At the r2SCAN meta-GGA level, Bi5Ti2O12 [C2/m] (remark: the magnetic order is undecided) shows a largest atom-resolved magnetic moment of 0.15 μB, a magnetization of 0.04 T, an absolute spin polarisation at the Fermi level of 5 % and a ferromagnetic stabilization energy relative to the lowest competing magnetic order of 3 meV per magnetic atom.

According to r2SCAN meta-GGA, the (20-21) face of MAX-phase Mo2GaC has a surface energy of 1.86 J/m2.

At the r2SCAN meta-GGA level, N in an interstitial position (N_i) in Sc2MgO [#166] (remark: with one O atom pushed out of its site, with the framework broken) shows a binding energy Eb of one inserted N atom of 3.62 eV.

According to r2SCAN meta-GGA, Sr3Cu3Zn [#63] has a density ρ of 4.94 g cm⁻³, a decomposition energy (negative if stable) of 50 meV/atom, a crystal binding energy relative to isolated atoms of 2.72 eV per atom and an electronic DOS g(EF) of 0.43 per eV per atom.

At the band alignment (HSE06, as a correction to r²SCAN+rVV10) level, the (100) face of tetragonal sodium tantalum oxide (remark: about 0.3 eV less on a face of like energy; a learned potential puts a cut that couldn't be used 0.14 J/m² lower) shows a hole barrier height from Si (HSE06, most stable facet) of 2.24 eV.

At the r2SCAN meta-GGA level, a neutral O vacancy (V_O) in aluminate sodalite Sr4Al6WO16 [#217] shows a change in total supercell magnetisation on introducing a vacancy of 0.00 μB.

According to r2SCAN meta-GGA, B2 HfCo [Pm-3m] has a bulk modulus K of 152 GPa.

According to r2SCAN meta-GGA, Zr3As2 [#62] has an elongation of the Wulff polyhedron of 1.08, an equilibrium morphology flatness of 1.03, an area fraction of the dominant facet family in the Wulff shape of 26 %, an average surface energy of the equilibrium crystal shape of 1.54 J/m2, an energy of formation of a 5 nm nanocrystal of -0.956 eV per atom and a Wulff crystal sphericity of 0.95.

At the r2SCAN meta-GGA level, Ti3W2MoB4 [#38] (remark: −1.47 eV on another face) shows a DFT-r2SCAN adsorption energy of atomic hydrogen of -1.26 eV.

According to r2SCAN meta-GGA, HfZr2Al4C6 [#166] has a bulk modulus K of 201 GPa.

At the r2SCAN meta-GGA level, Nb15SnC8 [#8] shows a total magnetic moment per atom of 0.00 μ_B/atom.

According to r2SCAN meta-GGA, alpha-Ga4GeO8 [C2/m] has an elongation of the Wulff polyhedron of 1.04, an equilibrium morphology flatness of 1.337, an area fraction of the dominant facet family in the Wulff shape of 37 %, an average surface energy of the equilibrium crystal shape of 1.20 J/m2, an energy of formation of a 5 nm nanocrystal of -1.914 eV per atom and a Wulff crystal sphericity of 0.89.

According to r2SCAN meta-GGA, Zr15TcO32 [#1] has a bulk modulus K of 206 GPa.

At the r2SCAN meta-GGA level, AuInO2 [P63/mmc] (remark: with spin-orbit coupling) shows a decomposition energy (negative if stable) of 41 meV/atom.

At the r2SCAN meta-GGA level, the (102) surface of CoPdP [P4/nmm] (no spin) shows a surface energy of 1.55 J/m2.

According to r2SCAN meta-GGA, Sm8Pd7GaSb16 [#119] (treated as non-magnetic) has a density ρ of 8.50 g cm⁻³ and an electronic DOS g(EF) of 0.466 per eV per atom.

At the r2SCAN meta-GGA level, the (210) face of cubic sodium tungsten bronze (NaWO3) shows a surface energy of 1.43 J/m2.

At the rev-vdW-DF2 level, TiSn3O8 [#71] shows a total magnetic moment per atom of 0.00 μ_B/atom.

At the r2SCAN meta-GGA level, the (001) face of CsNa3Li12Si4O16 [#87] (same facet, different termination) shows a surface energy of 2.83 J/m2.

At the r²SCAN+rVV10 level, PbCu2SiS4 [P3221] shows a modulus of rigidity (G) of 29 GPa and a tensile modulus of 75 GPa.

At the r2SCAN meta-GGA level, Ge3As2P [#12] shows a total magnetic moment per atom of 0.00 μ_B/atom.

At the r2SCAN meta-GGA level, the (110) face of DyFe2SiC [#63] shows a WF of 2.91 eV.

At the r2SCAN meta-GGA level, the (0001) face of ι-Ce7O12 (remark: on (0001), next to O) shows a dissociative chemisorption energy of CH4 with fragments on neighbouring sites at the r²SCAN level of 1.08 eV.

According to r2SCAN meta-GGA, Ag2GaAlS4 [#82] has a density ρ of 4.28 g cm⁻³, a decomposition energy (negative if stable) of 1 meV/atom and a crystal binding energy relative to isolated atoms of 3.76 eV per atom.